a free-standing (0001) film of 6 cation layers cut from wurtzite (P63mc) AlN, 2×2 cell, with 3 × (NH2⁻ added on the positive face and H⁺ added on the negative face) per 33 Å² cell; one-shot HSE06 on r2SCAN+rVV10 orbitals and geometries (remark: not checked against measurements); surface energy (mean of both faces, relative to the crystal and free NH3 at 0 K) 0.62 J/m²; energy relative to the bulk wurtzite (P63mc) phase and free NH3 at 0 K 107.1 meV per cation
molybdenum (Mo) (space group Im-3m, cubic), (312)-oriented surface, unreconstructed, vicinal to (211); r2SCAN+rVV10 on rescaled PBEsol geometries (remark: not checked against measurements); surface energy 3.60 J/m² [experimental value: Mo (Im-3m): mean surface energy 2.6 J/m²]
free-standing (110) slab of nonpolar orthorhombic (Pbcn) ZrO2 with 3 cation layers, indexed on a 5.0 × 5.6 × 5.2 Å cell, bare; LDA on r2SCAN+rVV10 geometries (remark: not checked against measurements; the Pbcn crystal isn't quite a minimum; it may have no barrier to the lower form; only metastable); surface energy (mean of both faces) 1.47 J/m²; energy relative to the bulk monoclinic (P21/c) phase 796.8 meV per cation; magnitude of the difference between its faces' vacuum levels 0.01 eV
free-standing slab model of the anatase (I41/amd) TiO2 (001) surface containing 6 cation layers, 2×2 cell, with 3 NH3 taken up on each face per 57 Å² cell; r2SCAN on r2SCAN+rVV10 geometries (remark: not checked against measurements); surface energy (mean of both faces, relative to the crystal and free NH3 at 0 K) 0.47 J/m²; energy change from the bare film (per NH3 taken up, negative if favorable) -0.843 eV
isolated slab with 5 metal-atom layers built from bulk P21/c Hf0.5Zr0.5O2 in the (-111) orientation, Hf and Zr in alternate planes, with 2 × (O replaced by NH) on each face per 44 Å² cell; PBEsol on r2SCAN+rVV10 geometries (remark: not checked against measurements); surface energy (mean of both faces, relative to the crystal and free NH3 and H2O at 0 K) 1.77 J/m²; energy relative to the bulk monoclinic (P21/c) phase and free NH3 and H2O at 0 K 486.0 meV per cation; energy change from the bare film (per O replaced by NH, taking up NH3 and giving off H2O, negative if favorable) 0.884 eV
a free-standing (0001) film of 5 cation layers cut from α (corundum, R-3c) Al2O3, indexed on a 4.8 × 4.8 × 13.0 Å cell, bare; r2SCAN on r2SCAN+rVV10 geometries (remark: not checked against measurements); surface energy (mean of both faces) 1.92 J/m²; energy relative to the bulk α (corundum, R-3c) phase 469.0 meV per cation; magnitude of the difference between its faces' vacuum levels 0.01 eV
isolated slab with 6 metal-atom layers built from bulk P21/c HfO2 in the (111) orientation, bare; PBEsol on r2SCAN+rVV10 geometries (remark: not checked against measurements); surface energy (mean of both faces) 1.40 J/m²; energy relative to the bulk monoclinic (P21/c) phase 354.4 meV per cation; magnitude of the difference between its faces' vacuum levels 0.00 eV
Pd2Si (space group P-62m), (10-11) surface, outer planes as cut: Pd/Pd/Pd/Pd at depths of 0.0/0.3/0.6/1.1 Å; RPBE//rev-vdW-DF2 (remark: not checked against measurements); surface energy (at mid-range chemical potentials) 1.35 J/m²
PdAl(210) surface (space group P213, cubic), outer planes as cut: Pd/Al/Al/Pd at depths of 0.0/0.1/0.2/0.3 Å; r2SCAN+rVV10//rev-vdW-DF2 (remark: not checked against measurements); surface energy 2.34 J/m²
a free-standing (-201) film of 6 cation layers cut from β (C2/m) Ga2O3, indexed on a 12.2 × 3.0 × 5.8 Å cell, 2×1 cell, with 4 HF taken up on each face per 45 Å² cell; r2SCAN on r2SCAN+rVV10 geometries (remark: not checked against measurements); surface energy (mean of both faces, relative to the crystal and free HF at 0 K) -0.98 J/m²; energy relative to the bulk β (C2/m) phase and free HF at 0 K -229.4 meV per cation; energy change from the bare film (per HF taken up, negative if favorable) -1.444 eV